When trigonal Cd3S2Te (P3m1) is calculated with PBE (remark: without LO-TO splitting), the maximum zone-center phonon frequency (no LO-TO splitting) is 273 cm-1.